First-principles data

crystal & symmetry & system & theory & result & measured \\
\hline
α-B2O3 & P3121 & no spin & DFT (r2SCAN) & ρ_calc 2.53 g/cc; E_coh 6.72 eV/atom & B2O3 (B2O3-I (hexagonal), P3121): density = 2.56 g/cm³; B2O3 (hexagonal, P3121): cohesive energy = 6.4718 eV per atom (0 K) \\
LiCuAu2 & P4/mmm & - & DFT (r2SCAN) & ρ_calc 13.29 g/cc; signed distance to the hull of all other phases (positive above) -1 meV/atom; E_coh 3.40 eV/atom; DOS at the Fermi level 0.25 per eV per atom & - \\
Ba(ClO3)2 & Fdd2 & - & DFT (r2SCAN) & ρ_calc 3.31 g/cc; signed distance to the hull of all other phases (positive above) 131 meV/atom; E_coh 3.28 eV/atom & - \\
Co3Ni2Be4P & P4mm & - & DFT (r2SCAN) & ρ_calc 6.81 g/cc; signed distance to the hull of all other phases (positive above) 20 meV/atom; E_coh 4.61 eV/atom; DOS at the Fermi level 0.31 per eV per atom & - \\
Zr4AlAs & P4/mcc & - & DFT (r2SCAN) & ρ_calc 6.36 g/cc; E_coh 5.58 eV/atom; DOS at the Fermi level 0.528 per eV per atom & - \\
LuCl3 & R-3 & - & r²SCAN+D4 & ρ_calc 4.03 g/cc; signed distance to the hull of all other phases (positive above) -1143 meV/atom & LuCl3 (C2/m): density = 4 g/cm³ \\
AuScO2 & P63/mmc & - & DFT (r2SCAN) & ρ_calc 8.24 g/cc; signed distance to the hull of all other phases (positive above) 12 meV/atom; E_coh 5.71 eV/atom & - \\
CsMnS2 & I-42d & - & r²SCAN+rVV10 & ρ_calc 3.70 g/cc; signed distance to the hull of all other phases (positive above) 106 meV/atom; E_coh 3.72 eV/atom; DOS at the Fermi level 0.41 per eV per atom & - \\
SrClF & I41md & - & DFT (r2SCAN) & ρ_calc 3.78 g/cc; signed distance to the hull of all other phases (positive above) 113 meV/atom; E_coh 4.82 eV/atom & - \\
chalcopyrite-ordered In0.5Ga0.5As & - & - & r²SCAN+rVV10 & ρ_calc 5.52 g/cc; signed distance to the hull of all other phases (positive above) 8 meV/atom; E_coh 3.34 eV/atom & - \\
Sc2Cu3Si & P63/mmc & - & DFT (r2SCAN) & ρ_calc 5.81 g/cc; signed distance to the hull of all other phases (positive above) 8 meV/atom; E_coh 4.53 eV/atom; DOS at the Fermi level 0.51 per eV per atom & - \\
Ti3CoB2 & Amm2 & - & DFT (r2SCAN) & ρ_calc 5.35 g/cc; signed distance to the hull of all other phases (positive above) 38 meV/atom; E_coh 5.89 eV/atom; DOS at the Fermi level 0.48 per eV per atom & - \\